Computed values

At the harmonic transition-state theory on RPBE//rev-vdW-DF2 level, the reaction Ti(N(CH3)2)2Cl2* + H* → Ti(N(CH3)2)Cl2* + HN(CH3)2* on Al-terminated γ-TiAl(110) precovered with 6.6 H per nm² (simulation cell of 1.37 nm² in the surface plane) (remark: the layer rearranges into a lower form than its reference; the layer has a lower arrangement that the search missed; the barrier may be too low, as DFT didn't follow the whole path; DFT didn't follow the whole path; may be too fast, as any rise to the separated fragments isn't counted) shows a log10 of the forward rate constant in s⁻¹ (200 °C, per site at unit coverages) of -4.8, a log10 of the forward rate constant in s⁻¹ (300 °C, per site at unit coverages) of -1.5 and a log10 of the forward rate constant in s⁻¹ (400 °C, per site at unit coverages) of 0.8.
At the r²SCAN on HSE06 geometries level, Ga on Al's site next to Zr on Al's site in wurtzite AlN [P63mc] (charge 0, spin 1/2, about Cs symmetry, nucleus: Zr with 5 N at 2.06 to 2.72 Å, part of the defect and with the most spin) (remark: hardly checked against measurements for such a metal; much of the isotropic part may be the PAW potential's error; the isotropic part is numerically unsure by about 3 MHz; the orbital term is left out, and may be large; the isotropic part lacks core polarization; in a test radical the isotropic part was over 25% off the all-electron value) shows an isotropic ⁹¹Zr hyperfine coupling a of 71.7 MHz.
According to rev-vdW-DF2, SiH3 adsorbed on Si-terminated IrSi(011) (axes b < a < c) precovered with 8.9 Cl per nm² (1.57 nm² cell) (remark: this method missed its lab check on clean surfaces; an adsorbed state may be short-lived) has a change in adsorption energy from the clean surface (positive if weaker) of 0.22 eV.
According to RPBE//rev-vdW-DF2, the step CH$_3$CH$_2$I* → CH$_2$CH$_2$I* + H* on hfac-precovered Ru(0001) (1.3 hfac/nm²) (1.59 nm² cell, hfac: hexafluoroacetylacetonate) (remark: a reactant or product has no intact minimum; the clean surface's cell may differ in width; the clean surface's value is doubtful; further bonds break past the saddle) has an energy of the transition state less that on the clean surface, both relative to the gas of -0.05 eV.
At the DFT (r2SCAN) level, C on O's site in monoclinic ZrO2 [P21/c] (on the O site with 3 Zr neighbours at a mean 2.09 Å, net spin 0 μB at charge +6 and 1 μB at charge +5) (remark: it has rearranged away from the named sites; one charge is never the lowest (negative U); an unsure charge correction; this method missed its lab check) shows a transition level above valence band (+6/+5) of 2.19 eV and a transition level below conduction band (+6/+5) of 1.97 eV.
According to r²SCAN+rVV10, antipolar o-ZrO$_2$ (Pbca) with 6.25% of cation sites occupied by Zn and 6.25% by W (cell and ions relaxed to zero stress, single Zr$_{28}$Zn$_2$W$_2$O$_{64}$ SQS cell) has a volume per cation site of 33.25 Å³.
At the ωB97M-V/SMD//B3LYP-D4 level, the aqueous cleavage of the Si-H bond of SiH2(CH3)-H (a cluster model of hydrogen-rich SiC or SiCO) by F⁻ (associative attack at 1 molar etchant, with 3 more water molecules included explicitly) (remark: this method missed its lab check) shows a gas-phase electronic part of the Gibbs energy barrier at 25 °C of 7.8 kJ/mol, a continuum solvation part of the Gibbs energy barrier at 25 °C of 54.3 kJ/mol, a zero-point part of the Gibbs energy barrier at 25 °C of -1.9 kJ/mol, a thermal enthalpy part of the Gibbs energy barrier at 25 °C of -2.0 kJ/mol and an entropic (-TΔS) part of the Gibbs energy barrier at 25 °C of 50.6 kJ/mol.
At the PBE0-D3(BJ)/SMD//B3LYP-D4 level, the wet-etch step in which HF in water breaks the Ge-Si bond of the SiGe cluster model GeH$_2$F-SiH$_3$ (direct reaction in 1 M etchant without forming an adduct, 3 extra explicit solvent waters) (remark: this method missed its lab check) shows a Gibbs energy of the reactant complex relative to the separated reactants (25 °C) of 24.4 kJ/mol, a Gibbs energy of the transition state relative to the separated reactants (Ge-F forms, Ge-Si breaks and 3 H transfers, 25 °C) of 157.1 kJ/mol and a Gibbs energy of the product complex relative to the separated reactants (25 °C) of 12.8 kJ/mol.
According to HSE06 on r²SCAN geometries, a Ga atom (bonded to 4 O; 3.92 Å from the defect) at interstitial H (charge +1; as a hydroxyl; nearest metals Zn at 2.3 Å, Zn at 2.4 Å, Zn at 2.5 Å, Zn at 2.6 Å and In at 2.8 Å) in amorphous indium gallium zinc oxide with an atomic ratio of In:Ga:Zn = 1:3:6 (remark: such values missed their lab check; a learned potential made the glass; includes a lasting rearrangement of the glass; the sign means little, as η is near 1) has a quadrupole coupling C_Q of ⁷¹Ga of 15.7 MHz.
At the HSE06 on r²SCAN geometries level, a Ga atom (bonded to 4 O; 2.46 Å from the defect) at interstitial H (charge -1; as H on metal; nearest metals In at 1.8 Å, Ga at 2.5 Å, Zn at 2.7 Å, In at 3.0 Å and Ga at 3.1 Å) in amorphous In-Ga-Zn oxide (In:Ga:Zn = 3:2:1) (remark: such values missed their lab check; a learned potential made the glass; usually not the lowest form at this charge) shows a quadrupole coupling C_Q of ⁷¹Ga of 10.9 MHz.
At the DD-PBE0 on HSE06 geometries level, C$_\text{O}$–W$_\text{Hf}$ in monoclinic HfO$_2$ (charge +1, spin 1/2, on the O site with 4 Hf at a mean 2.20 Å, about C1 symmetry, nucleus: W with 6 O at 1.89 to 2.25 Å and 1 C at 1.91 Å, part of the defect, 1.91 Å from the atom with the most spin) (remark: this charge is never the stable one) shows a net spin on the atom (in its Voronoi cell) of -0.020 electrons.
At the harmonic transition-state theory on RPBE//rev-vdW-DF2 level, the reaction Si2H6* + Cl* → SiH3SiH2* + HCl* on Si-terminated MnP-type RhSi(011) (axes b < a < c) precovered with 8.8 Cl per nm² (simulation cell of 1.58 nm² in the surface plane) (remark: an adsorbed state may be short-lived; DFT didn't follow the whole path) shows a log10 of the backward rate constant in s⁻¹ (300 °C, per site at unit coverages) of 3.9.
At the rev-vdW-DF2 level, an ordered monolayer of the carboxylic acid C7H5F9O2 (R-COOH → RCOO* + ½ H2, R = 1H,1H,2H,2H-perfluorohexyl) on (111) face of bare iridium (surface density 3.14 molecules per nm², 2 in each cell) (remark: not checked against measurements) shows a work function of the uncoated surface of 5.79 eV.
At the ωB97M-V/SMD//B3LYP-D4 level, the second transition state in the aqueous cleavage of the Si-N bond of Si(NH2)(OH)2-NH2 (a cluster model of silicon nitride) by two HF (3 further explicit waters, etchant at 1 mol/L, its parts already together, associative path; at this point: 2 H transfers) shows a Si-N Wiberg bond order (bond to the leaving group) of 0.42, an intrinsic atomic orbital charge on the central Si of 1.88 e and an intrinsic atomic orbital charge on the leaving N of -0.77 e.
At the r²SCAN on HSE06 geometries level, W$_\text{i}$ in α-Al$_2$O$_3$ (charge +2, spin 1, about S6 symmetry, nucleus: O with 4 Al at 1.86 to 1.97 Å, 4.26 Å from the atom with the most spin, mean of 6 alike) (remark: in a test radical the isotropic part was over 25% off the all-electron value) shows an isotropic ¹⁷O hyperfine coupling a of -0.70 MHz and an axial ¹⁷O hyperfine coupling b (A∥ = a + 2b) of -0.25 MHz.
At the harmonic transition-state theory on optB88-vdW//rev-vdW-DF2 level, the SiH$_3$N(CH$_3$)$_2$* → N(CH$_3$)$_2$* + SiH$_3$* step on a mixed Ni/Si-terminated NiSi(111) slab carrying 2.6 co-adsorbed PF$_3$ per nm² (simulation cell of 1.16 nm² in the surface plane) (remark: the same calculation in rev-vdW-DF2 missed its lab check on clean surfaces' barriers; the layer rearranges into a higher form than its reference, and a lower one may exist; an adsorbed state may be short-lived; the saddle has no imaginary mode on a rigid slab; may be too fast, as any rise to the separated fragments isn't counted) shows a log10 of the forward rate constant in s⁻¹ (200 °C) of 11.4, a log10 of the forward rate constant in s⁻¹ (300 °C) of 11.7 and a log10 of the forward rate constant in s⁻¹ (400 °C) of 11.9.
At the LAK on r²SCAN geometries level, V-doped 3C-SiC (F-43m) with 3.12% of the C sites substituted (1.5×10²¹ cm⁻³) (non-SOC calculation, ordered array of charge-neutral dopants, undoped r2SCAN cell parameters, dopant point group 3m) (remark: not checked against measurements; the valence band edge is ill-defined) shows a calculated mean energy of the minority-spin impurity band in the gap (above the valence band edge) of 0.88 eV, a calculated bottom of the minority-spin impurity band in the gap (above the valence band edge) of 0.69 eV, a calculated top of the minority-spin impurity band in the gap (above the valence band edge) of 1.01 eV, a filling of the minority-spin impurity band in the gap of 100 %, a share on V of the minority-spin impurity band in the gap of 42 % and a share on V's neighbors of the minority-spin impurity band in the gap of 25 %.
According to r²SCAN+rVV10, a single Co adatom on Mo(110) with Pb in a quarter of its top layer (remark: this method missed its lab check on metal adatoms; the added element's arrangement is assumed; one such structure, met by chance) has an adsorption energy from the free atom, once it has entered or rearranged the surface of -4.991 eV.
At the DD-r²SCAN level, Sb$_\text{Ge}$–V$_\text{Ge}$ in Ge-I (most stable geometry for each charge state) (remark: the spin is unsure) shows a relaxation volume (charge -1, Fermi level at the valence band top) of -8.0 Å³, a relaxation volume (charge -1, Fermi level at the conduction band bottom) of -15.7 Å³, a slope of the formation energy with tensile biaxial strain in the (001) plane (charge -1, Fermi level at the valence band top) of 48 meV/%, a slope of the formation energy with tensile strain under uniaxial stress along [110] (charge -1, Fermi level at the valence band top, minimum over orientations) of 1 meV/% and a slope of the formation energy with tensile strain under uniaxial stress along [110] (charge -1, Fermi level at the valence band top, maximum over orientations) of 46 meV/%.
According to DFT (r2SCAN), Ba interstitial in a-Si$_2$N$_2$O (total cell charge +2, mean over cells of the lowest-energy site) (remark: a learned potential made the glass) has a Bader charge of Ba of 1.65 e and a net spin moment of 0.0 μB.
According to DFT (r2SCAN), a freestanding [110]-oriented nanowire, 0.84 nm in diameter, of Ta$_2$Si [I4/mcm] (periodic Ta$_{20}$Si$_{10}$ cell of 30 atoms, current parallel to the wire at 300 K, weighted by atomic-sphere projections) (remark: partly reconstructed from the ideal cut; magnetic here, unlike the bulk, perhaps spuriously; very sensitive to the Fermi level; another spin state competes) has a share of the ballistic conductance (on the undercoordinated atoms) of 92.0 %.
At the r²SCAN ΔSCF on r²SCAN+rVV10 geometries level, a surface Ga atom (bonded to 3 As, and to O of the adsorbate; 0.6 Å below the adsorbate-free surface's top heavy atom) beside intact adsorbed MeOH on bare In0.5Ga0.5As(110) (coverage 0.69 per nm²) (remark: its lab check passed, but had no case like this; the alloy is an ordered stand-in; its calibration, in a metal, may not carry over) shows a core-level Ga 2p3/2 binding energy (from the vacuum level of the adsorbate-free surface, calibrated to one measured line) of 1121.93 eV.
According to hybrid DFT (HSE06), O$_\text{P}$–V$_\text{Ga}$ in 3C-GaP (charge 0, spin 1, about C3v symmetry, nucleus: P with 4 Ga at 2.36 to 2.37 Å, 3.91 Å from the atom with the most spin, mean of 3 alike) has a net spin on the atom (in its Voronoi cell) of 0.031 electrons, a net s spin on the atom (in its PAW sphere) of 0.001 electrons and a net p spin on the atom (in its PAW sphere) of 0.019 electrons.
At the r²SCAN+rVV10 level, Fe_5/1T-HfS$_2$ (monolayer) (lowest-energy 2D structure, lying flat) (remark: the flat form isn't level) shows a shortest Fe-Fe distance within the cluster of 2.37 Å, a shortest distance to a surface S atom of 2.13 Å, a net Bader charge on the cluster of 1.90 e, a net Hirshfeld spin moment on the cluster of 13.2 μB and an adhesion energy against the free cluster frozen in this shape (positive if bound) of 8.48 eV.
According to DD-PBE0 on HSE06 geometries, Al$_\text{Si}$–P$_\text{Si}$ in Si$_2$N$_2$O [Cmc2$_1$] (charge -1, spin 1/2, about C1 symmetry, nucleus: P with 1 O at 1.61 Å and 3 N at 1.71 to 1.89 Å, part of the defect and with the most spin) (remark: this charge is never the stable one) has a net spin on the atom (in its Voronoi cell) of 0.446 electrons.
According to DFT (r2SCAN), a Zn atom (bonded to 5 O; to 4 O without the defect; 2.73 Å from the defect) at interstitial H (charge +1; as a hydroxyl; nearest metals Zn at 2.4 Å, Zn at 2.5 Å, Zn at 2.5 Å, Zn at 2.6 Å and Zn at 2.6 Å) in amorphous indium zinc oxide with an atomic In:Zn ratio of 1:5 (remark: not checked against measurements; a learned potential made the glass; includes a lasting rearrangement of the glass; without the cell's charged background, about 0.2 eV higher per unit of positive charge; with the core hole its sign may differ) has an initial-state Zn 1s binding-energy shift (relative to its element's mean in the defect-free film) of -0.27 eV and an initial-state Zn 1s binding-energy shift (relative to the same atom without the defect) of -0.15 eV.
According to PBEsol on r²SCAN geometries, Si on Zr's site (2.1 Å into the orthorhombic Hf0.5Zr0.5O2 from the electrode's outer plane that the polarization points towards; nearest its centre are Si at 0.0 Å, O at 1.8 Å and Ti at 2.6 Å) in a stack of TiN(111)–Hf$_{0.5}$Zr$_{0.5}$O$_2$–TiN(111) sandwich structure with Hf$_{0.5}$Zr$_{0.5}$O$_2$ in the orthorhombic phase (remark: atoms' shifts narrowly missed their lab check; one small model of the interface; includes a wider rearrangement of the stack; atoms move off their sites; the stack's own moments are left out) has an initial-state O 1s binding-energy shift caused by the defect (one atom 1.8 Å from the defect's centre) of 0.27 eV, an initial-state Ti 2p binding-energy shift caused by the defect (one atom 2.6 Å from the defect's centre, the lower in value of 2 sorts there) of -0.45 eV, an initial-state Ti 2p binding-energy shift caused by the defect (one atom 2.6 Å from the defect's centre, the higher in value of 2 sorts there) of -0.15 eV, an initial-state Zr 3d binding-energy shift caused by the defect (one atom 2.7 Å from the defect's centre) of -0.27 eV, an initial-state Zr 3d binding-energy shift caused by the defect (one atom 2.8 Å from the defect's centre) of 0.19 eV and an initial-state O 1s binding-energy shift caused by the defect (one atom 2.9 Å from the defect's centre) of 0.02 eV.
At the HSE06-D3(BJ)//r²SCAN+rVV10 level, the etch step PF3(g) → F (on 1 Si) + PF2 (on 1 Ge) (PF3 breaking its P-F bond) on bare Si0.5Ge0.5(100), with buckled dimers (p(2×2)) (1.22 nm² cell) (remark: not checked against measurements; one random arrangement of the alloy) shows an adsorption energy before reaction (negative if bound) of -0.97 eV and a reaction energy (from the separated reactants to the product) of -1.45 eV.
According to DFT (r2SCAN), V$_\text{Cd}$–H$_\text{i}$ in zinc-blende CdTe (charge +1, Cs symmetry, local vibrational mode: the 2nd highest of 3 found about its light atoms, a bend or wag of H across its bond to Te) has an isotope shift of the harmonic wavenumber (D in place of the defect's H) of -108.7 cm-1 and a harmonic H/D wavenumber ratio (D in place of the defect's H) of 1.399.
At the r²SCAN on HSE06 geometries level, Ga$_\text{Si}$–Na$_\text{i}$ in low quartz (SiO$_2$) (charge +1, spin 1/2, about C1 symmetry, nucleus: Na with 6 O at 2.18 to 2.58 Å, part of the defect, 3.47 Å from the atom with the most spin) (remark: HSE06, which gave the structure, may spread the hole too far) shows a quadrupole coupling eQVzz/h of ²³Na of -5.37 MHz and a net spin on the atom (in its Voronoi cell) of 0.000 electrons.
According to ωB97M-V//ωB97X-D3(BJ), gaseous TiCl4(NCMe) (name: (acetonitrile)tetrachlorotitanium) (remark: not checked against measurements; unsure, as CCSD(T) disagrees) has an anion vertical detachment energy (the anion is in loosely held pieces) of 3.96 eV.
At the r²SCAN ΔSCF on r²SCAN+rVV10 geometries level, a surface Co atom (bonded to 9 Co, and to Co of the adsorbate; level with the adsorbate-free surface's top heavy atom; one of 3 alike) beside the adsorbed product of the step Co(C5H5)(CO)* → Co(C5H5)* + CO* (earlier: CoCp(CO)2 dissociates at its bond to CO) on clean (0001) surface of cobalt (at a coverage of 1.19/nm²) (remark: its lab check passed, but had no case like this; the product may have lower forms; about the mean of a spin-split line) shows a core-level Co 2p3/2 binding-energy shift (relative to the substrate's own line) of 0.16 eV, an initial-state part of the Co 2p3/2 shift (relative to the substrate's own line) of 0.09 eV and a final-state (screening) part of the Co 2p3/2 shift (relative to the substrate's own line) of 0.07 eV.